Computed values

According to GGA-PBEsol, Pt3IrAl4 (R3) (+2% uniaxial strain along [0001]) has a density of states within about 0.2 eV of the Fermi level of 0.469 states/eV per atom, an energy relative to the unstrained cell of 3.439 meV/atom and a uniaxial stress, positive in tension of 3.740 GPa.